DFT results

| Crystal | Symmetry | Case | Theory | Remark | Result |
|---|---|---|---|---|---|
| (100)-oriented Tl2MnSnTe4 surface | I-42m, tetragonal | 8.4 Å film | MACE-MPA-0 (machine-learned potential) | not the ground state | surface energy per unit area 0.09 J m-2 |
| (100)-oriented SrRhCoAs2 surface | I-4m2, tetragonal | 5.9 Å film | HSE06 | - | calculated band gap 0.00 eV |
| ordered Sb2S0.5Te2.5 | Cm, monoclinic | isolated sheet, 3 layers | r²SCAN+D3(BJ) | - | cleavage energy 0.32 J m-2 |
| YFeF6 | Fm-3m, cubic | - | r2SCAN | doubtful | me* 4.82 m0 |
| MgLa2Pd3As4 | P-4m2, tetragonal | point defect Ca_Mg, 1 in 4 | r2SCAN | - | a 4.448 Å; c-axis lattice parameter 10.43 Å; mean distance between the dopant and its 4 nearest neighbours 2.787 Å; change in average atomic volume 1.404 % |
| ordered Na2AgP0.5Sb0.5 | Amm2, orthorhombic | point defect Ge_Sb, 1 in 4 | LDA | doubtful: the moment doesn't fit the electron count, so bands are partly filled on this k-mesh | calculated largest spacing between adjacent energy levels near the Fermi level 0.245 eV; calculated HOMO-LUMO energy gap ΔEHL 0.000 eV |
| La3CoGa3Ge2 | P31m, trigonal | neutral point defect v_Ge, 27-atom cell | r2SCAN | - | DOS within ~0.4 eV of EF 0.510 states/eV per atom; spin polarisation of the electronic states near the Fermi level 2.99 %; total spin moment per cell 1.871 μ_B; largest atomic spin magnetic moment 0.882 μ_B |
| Y6In2O | Fm-3m, cubic | point defect Pb_In, 1 in 8 | PBEsol | - | DOS within ~0.4 eV of EF 0.912 states/eV per atom |
| W2Mo7Pt3 | Pm, monoclinic | - | r2SCAN | - | DOS within ~0.4 eV of EF 0.789 states/eV per atom |
| HfTaNb | P3m1 | - | PET-OMAD-S (machine-learned potential) | - | volume per atom 18.7 Å3/atom |
| HfTaNi6 | P-6m2 | Pt substituting for Ni (site 1 of 2), 1 in 18 | optB86b-vdW | doubtful: it includes the strain energy of another functional's geometry | ΔE_sub -0.64 eV |
| HfNb2WN4 | P-6m2 | neutral N interstitial, 32-atom cell, from the pure elements | r2SCAN | - | defect formation energy 2.75 eV |